First-principles data

Zr3BC3 (P4/mmm) by HSE06 -> bulk modulus B_0 216 GPa
ScZrTi₂As₂ (I4mm, No. 107) by PBEsol -> bulk modulus B_0 131 GPa
CsKBi₂O₅ (P1, No. 1) by PBEsol -> bulk modulus B_0 27 GPa
PbNb2O6 (C2/m) by PBEsol -> bulk modulus B_0 95 GPa
Hf2Zr2S3Se5 (P3m1) by rVV10 -> bulk modulus B_0 37 GPa
Y4Ga3Si (Cm) by PBEsol (remark: doubtful: it relaxed to a cell whose proportions differ from the given one's by over 8%) -> bulk modulus B_0 79 GPa
Pt₃Ni₂In (P4/mmm, No. 123) by PET-OMat-S (machine-learned potential) -> bulk modulus B_0 186 GPa
BaSr2TiSn2O9 (P3m1) by rigid-ion Morse (force field) -> bulk modulus B_0 158 GPa
SrAl₃Si (I4mm, No. 107) by HSE06 -> bulk modulus B_0 61 GPa
CsK₂Au₃ (P4/mmm, No. 123) by PBEsol -> bulk modulus B_0 18 GPa
BaCaAs₂ (P-6m2, No. 187) by PBEsol -> bulk modulus B_0 43 GPa
La₃RuZn₂ (P4/mmm, No. 123) by HSE06 -> bulk modulus B_0 55 GPa